Within PBEsol, Fe2Pd3Ni3 (#47) is found to have a longest Fe–X distance (X = first-shell neighbor) of 2.665 angstrom. FeRhNi4 (#38) (-1% (001) biaxial strain) was studied in PBEsol, where its longest Fe–X distance (X = first-shell neighbor) equals 2.601 angstrom and its out-of-plane strain ε⊥ for the (001) orientation equals 0.897 %. Fe3CoPtNi7 (#47) (+0.5% (001) biaxial strain) was studied in PBEsol, where its longest Fe–X distance (X = first-shell neighbor) equals 2.567 angstrom and its out-of-plane strain ε⊥ for the (001) orientation equals -0.592 %. Within r2SCAN, CaIrO3-type Fe2O3 is found to have a longest Fe–X distance (X = first-shell neighbor) of 2.567 angstrom. CaFeSi2 (#63) (external pressure of 2.5 GPa) was studied in PBEsol, where its longest Fe–X distance (X = first-shell neighbor) equals 2.329 angstrom and its volume change equals -2.477 %. Sc6FeAg2 (Amm2) was studied in PBEsol, where its longest Fe–X distance (X = first-shell neighbor) equals 2.783 angstrom. Within PBEsol, Fe3CoNi8 (#65) (+1% (001) biaxial strain) is found to have a longest Fe–X distance (X = first-shell neighbor) of 2.488 angstrom and an out-of-plane strain ε⊥ for the (001) orientation of -1.112 %. Within HSE06, beta-FeSi2 (external pressure of 2 GPa) is found to have a longest Fe–X distance (X = first-shell neighbor) of 2.405 angstrom and a volume change of -0.955 %.